Formula	Symmetry	Theory	Remark	Result
lutetium indium oxide LuInO3	Imma, #74	BLYP+D3	doubtful: it includes the strain energy of another functional's geometry	formation energy -2.62 eV per atom
ZrPt3S3Se5	Pm, #6	rVV10	-	lowest optical phonon at the zone centre (negative if imaginary) 24.38 cm⁻¹